Calculated properties

gas-phase ion-pair formation e⁻ + Sc(NH2)(OiPr)2 → Sc(OiPr)2⁺ + NH2⁻ + e⁻ by PBE0-D3(BJ)//ωB97X-D3(BJ) (remark: not checked against measurements) => thermochemical threshold energy at 0 K 9.07 eV
amorphous Ga-Zn-O with Ga:Zn = 1:2, O atom (bonded to 4 Zn; 3.52 Å from the defect) at interstitial H (charge -1; as H on metal; nearest metals Zn at 1.7 Å, Ga at 1.7 Å, Zn at 2.7 Å, Zn at 3.0 Å and Zn at 3.1 Å) by DFT-r2SCAN (remark: not checked against measurements; a learned potential made the glass; usually not the lowest form at this charge; without the cell's charged background, about 0.2 eV higher per unit of positive charge; with the core hole its sign may differ) => initial-state O 1s binding-energy shift (relative to its element's mean in the defect-free film) 0.16 eV, initial-state O 1s binding-energy shift (relative to the same atom without the defect) -0.02 eV
amorphous In-Ga-O with In:Ga = 1:1, In atom (with a share of the trapped electrons; neighbours O at 2.11, 2.13 and 2.18 Å; nearest metal Ga at 2.75 Å; 1.49 Å from the defect) at an O vacancy (charge 0; the missing O was bonded to 1 In and 2 Ga; nearest metals In at 1.5 Å, Ga at 1.8 Å, Ga at 2.5 Å, Ga at 3.0 Å and Ga at 3.6 Å) by DFT-r2SCAN (remark: not checked against measurements; a learned potential made the glass; with the core hole its sign may differ) => initial-state In 1s binding-energy shift (relative to its element's mean in the defect-free film) 0.48 eV, initial-state In 1s binding-energy shift (relative to the same atom without the defect) 0.26 eV
initially bare diamond(100), with symmetric dimers (2×1), after adsorbing 4.0 Cl per nm², removal of one surface atom as CCl2(g), 1.01 nm² cell by HSE06//r2SCAN+rVV10 (remark: not checked against measurements; an upper bound; r2SCAN+rVV10's magnetism here may be an artefact) => removal energy (at the easiest site found, with any ligands taken from the surface) 9.04 eV
encounter complex of the gas-phase protolysis Hf(N(CH₃)₂)4 + H₂O₂ → Hf(N(CH₃)₂)3(OOH) + HN(CH₃)₂, singlet state by PBE0-D3(BJ)//ωB97X-D3(BJ) (remark: not checked against measurements) => enthalpy at 298 K relative to the separated reactants -48.9 kJ/mol
La₂Hf₂O₇ with an amorphous structure, reaction Hf-O + NH3 → Hf-NH2 + H-O of one molecule with one Hf-O bond, for cleavage of one typical Hf–O bond of length 2.02 Å, Hf center bound to 6 O, departing O bound to 2 Hf and 1 La, angles at O of 104° and 138° to the bond by r2SCAN on r2SCAN+rVV10 geometries (remark: barely checked against measurements; a learned potential made the glass; other bonds change too; probably about 0.2 eV too low, to judge by coupled cluster on molecules; the search is unsure in glasses with a metal; includes the molecule's move from another atom, where it may react more easily; the attacked bond doesn't fully break) => activation barrier (from the molecule's lowest state beside the bond) 1.13 eV
elementary step acac* → CH₃C(O)CHC(CH₂)O* + H* on RuAl(110) terminated by both Al and Ru, acac: acetylacetonate by harmonic transition-state theory on RPBE//rev-vdW-DF2 => log10 of the forward rate constant in s⁻¹ (200 °C) 7.1, log10 of the forward rate constant in s⁻¹ (300 °C) 8.1, log10 of the forward rate constant in s⁻¹ (400 °C) 8.8, log10 of the backward rate constant in s⁻¹ (300 °C, per site at unit coverages) 7.1
wurtzite GaN (space group P6₃mc, #186), scandium replacing gallium paired with zinc replacing gallium, charge -1, atom: N with 2 Ga at 1.90 Å, 1 Zn at 2.02 Å and 1 Sc at 2.03 Å, 2.0 Å from the defect by DFT-r2SCAN => Bader charge of N (ground state) -1.65 e, change in the Bader charge of N (from the perfect crystal) -0.04 e
Al₂O₃(11̄02) (α phase, clean surface), etch step *AlBr + HBr(g) → *AlBr-Br + H (on 1 O), where Br is shared with Al (HBr splitting its H-Br bond; once the site has reacted with 1 HBr), 1.22 nm² slab model by r2SCAN+rVV10 => zero-point correction to the adsorption energy before reaction 0.05 eV, zero-point correction to the reaction energy (from the separated reactants to the product) 0.17 eV
O vacancy decorated with 2 H atoms near the amorphous HfO₂/amorphous SiO₂ interface, 2.7 Å into the a-HfO₂ from interface 1 by HISS (remark: one site in one model; a metastable level in HSE06; the passivant doesn't stay bonded at the defect; the same calculation in HSE06 missed its lab check) => transition level above valence band of amorphous HfO2 (+4/+3) 4.52 eV, transition level above valence band of amorphous HfO2 (+3/+2) 1.80 eV
ZB GaAs, boron replacing gallium paired with a vacancy on the arsenic sublattice, charge 0, spin 1/2, about Cs symmetry, nucleus: Ga with 4 As at 2.44 to 2.49 Å, 3.9 Å from the atom with the most spin, mean of 2 alike by r2SCAN on HSE06 geometries (remark: this charge is never the stable one) => net spin on the atom (in its Voronoi cell) 0.008 electrons
excess sulfur atom in a-WN, average over simulation cells by r2SCAN on a learned potential's geometries (remark: a learned potential made the glass; too high, as those sites weren't relaxed in DFT) => median energy of its other sites above the most stable 3.79 eV